DFT results

Compound  Symmetry  Method  Surface energy [J/m²]
PrPd4Sb2(310) surface  #136  r2SCAN  1.1